DFT results

| formula | space group | case | functional | remark | E_form [eV atom⁻¹] |
|---|---|---|---|---|---|
| Ag2 Cu1 Sn2 | I4mm, #107 | - | HSE06 hybrid DFT | - | 0.08 |
| Bi2Si2O7 | C2/m | - | HSE06 hybrid DFT | - | -2.16 |
| C₂₂H₁₅I₂O₆P | P1, #1 | - | rVV10 | - | -0.33 |
| Ga7Bi3As2Sb2 | R3m | - | r2SCAN meta-GGA | - | -0.16 |
| Cd1 S2 Zn1 | Pna2₁, #33 | - | PET-MAD-S 1.6 (machine-learned potential) | - | -0.92 |
| Al1 Ga3 N3 P1 | Pm, #6 | - | PET-MAD-S 1.6 (machine-learned potential) | - | -0.65 |
| Bi2 Pb1 S4 | R3̄m, #166 | - | rev-vdW-DF2 | - | -0.53 |
| C1 Co6 Hf2 | Fm3̄m, #225 | ferromagnetically ordered | DFT (PBEsol) | - | -0.44 |
| C1 Ga1 Li1 | P6₃/mmc, #194 | - | DFT (PBEsol) | - | 0.23 |
| Al3 Hf1 Rh8 | P3m1, #156 | - | MS-B86bl | doubtful: it includes the strain energy of another functional's geometry | -0.36 |
| Al2 C3 Zr2 | C2/m, #12 | - | OFR2 | - | -0.47 |
| S4 Se2 Ta2 W1 | P6̄m2, #187 | - | HSE06+D3(BJ) | doubtful: it includes the strain energy of another functional's geometry | -1.02 |